{"compound": "Co3NiPt4", "space_group": "P1, #1", "method": "HISS", "remark": "doubtful: it includes the strain energy of another functional's geometry", "energy relative to the composition-weighted average of NiPt and CoPt in their C2/m forms [meV/atom]": -15.79}